First-principles data

compound  case  theory  remark  result
amorphous Si3N4 with 4.3 NH2 and 4.3 NH per nm²  surface N atom (bonded to H and Si, and to C of the adsorbate; 0.4 Å below the adsorbate-free surface's top heavy atom) beside reacted MeCHO (inserted into a surface Si-N bond), coverage 0.86 per nm²  PBEsol ΔSCF on r2SCAN+rVV10 geometries  its lab check passed, but had no case like this; one small patch, and a learned potential made the glass; the surface is metastable, as it has a lower form; other products may be lower  core-level N 1s binding energy (from the vacuum level of the adsorbate-free surface, calibrated to one measured line) 402.19 eV; core-level N 1s binding-energy shift (relative to the substrate's own line) 1.03 eV
α-cristobalite SiO2(101) with 4.9 single silanols per nm²  N atom (in C9H27N3Sn; bonded to 2 C and Sn) of reacted Sn(iPr)(NMe2)3 (turned into C9H27N3Sn (with H2 from the slab, on O)), coverage 0.61 per nm²  HSE06 ΔSCF on r2SCAN+rVV10 geometries  its lab check passed, but had no case like this; other products may be lower  core-level N 1s binding energy (from the vacuum level of the adsorbate-free surface, calibrated to one measured line) 404.04 eV
Mo(110) surface with a 1/2 ML (2×1) oxygen overlayer in threefold sites  N atom (in C9H17HfN2; bonded to 2 C and Hf) of reacted HfCp(NMe2)3 (split into C9H17HfN2 (on Mo and O) and C2H6N (on Mo)), coverage 0.89 × 10¹⁴ cm⁻²  RPBE ΔSCF on r2SCAN+rVV10 geometries  its lab check passed, but had no case like this; other products may be lower; the hole is probably overscreened in this small cell  core-level N 1s binding energy (from the Fermi level, calibrated to one measured line) 397.96 eV
adsorbate-free Ru(0001)  N atom (bonded to 2 C and Sn, and to Ru of the surface; one of 2 alike) of intact adsorbed Sn(NMe2)4, coverage 0.99 × 10¹⁴ cm⁻²  r2SCAN ΔSCF on r2SCAN+rVV10 geometries  its lab check passed, but had no case like this; partly dissociated, with a bond stretched by over 18%; at best metastable, as a reacted form is lower  core-level N 1s binding energy (from the Fermi level, calibrated to one measured line) 397.59 eV
p(2×2)-O/Ir(111) (0.25 ML, fcc hollow)  N atom (in N2; bonded to N, and to Ir of the surface) of reacted N2O (split into N2 (on Ir) and O (on Ir)), coverage 0.98 × 10¹⁴ cm⁻²  PBEsol ΔSCF on r2SCAN+rVV10 geometries  other products may be lower  core-level N 1s binding energy (from the Fermi level, calibrated to one measured line) 400.57 eV
amorphous Al2O3 with 7.2 F per nm²  N atom (bonded to 2 C and Si, and to Al of the surface) of intact adsorbed SiMe3(NMe2), coverage 0.90 per nm²  PBEsol ΔSCF on r2SCAN+rVV10 geometries  its lab check passed, but had no case like this; one small patch, and a learned potential made the glass; the surface is metastable, as it has a lower form; a bond of the surface opens  core-level N 1s binding energy (from the vacuum level of the adsorbate-free surface, calibrated to one measured line) 406.20 eV
bare TiN(100)  N atom (in C2H6N; bonded to 2 C, and to Ti of the surface) of the adsorbed product of the step Hf(NMe2)4 → Hf(NMe2)3* + NMe2*, coverage 0.86 per nm²  PBEsol ΔSCF on r2SCAN+rVV10 geometries  its lab check passed, but had no case like this; the program warned about the relaxation's electronic state; the product may have lower forms; the hole is probably overscreened in this small cell  core-level N 1s binding energy (from the Fermi level, calibrated to one measured line) 398.07 eV; core-level N 1s binding-energy shift (relative to the substrate's own line) 0.64 eV
AlN(10-10), with one NH2 on each top Al and one H on each top N  surface N atom (bonded to 2 H and Al, and to Al of the adsorbate; donating 2 H bonds to N; level with the adsorbate-free surface's top heavy atom) beside the adsorbed product of the step N-H* + AlMe2Cl → N-AlMeCl* + CH4, coverage 1.08 per nm²  PBEsol ΔSCF on r2SCAN+rVV10 geometries  its lab check passed, but had no case like this; the product may have lower forms  core-level N 1s binding energy (from the vacuum level of the adsorbate-free surface, calibrated to one measured line) 402.69 eV; core-level N 1s binding-energy shift (relative to the substrate's own line) 1.75 eV
clean monoclinic HfO₂(1̄11) surface  N atom (in C6H18HfN3; bonded to 2 C and Hf, and to Hf of the surface; one of 2 alike) of the adsorbed product of the step Hf(NMe2)4 → Hf(NMe2)3* + NMe2*, coverage 0.76 × 10¹⁴ cm⁻²  PBEsol ΔSCF on r2SCAN+rVV10 geometries  its lab check passed, but had no case like this; the product may have lower forms  core-level N 1s binding energy (from the vacuum level of the adsorbate-free surface, calibrated to one measured line) 403.43 eV
(2×1)-reconstructed Si(100) surface with each dimer atom capped by one Cl  N atom (bonded to 3 C; one of 2 alike) of intact adsorbed 1,3-dimethylimidazol-2-ylidene, coverage 0.85 × 10¹⁴ cm⁻²  PBEsol ΔSCF on r2SCAN+rVV10 geometries  a bond of the surface opens; less sure, as electrons probably drifted into a level that the hole pulls down  core-level N 1s binding energy (from the vacuum level of the adsorbate-free surface, calibrated to one measured line) 406.78 eV